Within r2SCAN with HSE06 band edges, an oxygen self-interstitial (O(i)) in La2Zr2O7 (lanthanum zirconium oxide) (C2/m) (in the growth that favours it most) (remark: further charges may be stable) is found to have a defect formation energy E^f for a mid-gap Fermi level of 0.97 eV.
Within r2SCAN with HSE06 band edges, a fluorine dopant on a sulfur site (FS) in Cu2HfTe2S (C2/m) (in the growth that favours it most) is found to have a defect formation energy E^f for a mid-gap Fermi level of 1.40 eV.
Within r2SCAN with HSE06 band edges, hydrogen at an interstitial site (H(i)) in Be2Sn2As3P (C2) (in the growth that favours it most) is found to have a defect formation energy E^f for a mid-gap Fermi level of 1.84 eV.
Within r2SCAN with HSE06 band edges, In on Cd's site in Cu2CdSiTe2S2 (Fmm2) (in the growth that favours it most) is found to have a defect formation energy E^f for a mid-gap Fermi level of 0.67 eV.
Sb vacancy in Sr2ZnSbP (P21/m) (in the growth that favours it most) was studied in r2SCAN+rVV10 with HSE06 band edges (remark: further charges may be stable), where its defect formation energy E^f for a mid-gap Fermi level equals 2.39 eV.
Interstitial F in LiTaF6 (R-3) (in the growth that favours it most) was studied in r2SCAN with HSE06 band edges, where its defect formation energy E^f for a mid-gap Fermi level equals 0.88 eV.
A neodymium dopant on a strontium site (NdSr) in tetragonal strontium tungsten oxide (in the growth that favours it most) was studied in r2SCAN with HSE06 band edges (remark: further charges may be stable), where its defect formation energy E^f for a mid-gap Fermi level equals -1.12 eV.
Within r2SCAN+rVV10 with HSE06 band edges, Se vacancy in Cd4SeS3 (Pmn21) (in the growth that favours it most) (remark: further charges may be stable) is found to have a defect formation energy E^f for a mid-gap Fermi level of 1.26 eV.